Simulation summary

With r2SCAN, we obtain for ZrTc2 (P63/mmc) a magnetic moment per atom of 0.0 Bohr magnetons per atom.